Calculated properties

When the band of the O-H stretch of hydrogen-bonded OH bonded to Si (one mode per cell) at the reacting site after the step O-H* + HfCl4 → O-HfCl3* + HCl on amorphous SiO2 surface carrying 4.1 × 10¹⁴ OH/cm² (supercell cross-section 1.5 nm²) is calculated with r2SCAN+rVV10 (remark: one small patch, and a learned potential made the glass; the product may have lower forms), the bond length averaged over the stretching bonds is 0.975 Å, the Cartesian force constant of the bonded pair projected onto the bond axis is 43.6 eV/Å² and the HB length (H...O) is 1.84 Å.

When the band of the Ge-H stretch of GeH3 bonded to Si (mixed with the Si-H stretch of SiH bonded to three Si; one mode per cell) at the reacting site before the step GeH3* → GeH* + H2(g) (at two bonded surface atoms (Si-GeH3 and Si-H)) on Si(110) slab with H atoms on the remaining surface sites (supercell cross-section 1.3 nm²) is calculated with rev-vdW-DF2, the bond length averaged over the stretching bonds is 1.536 Å.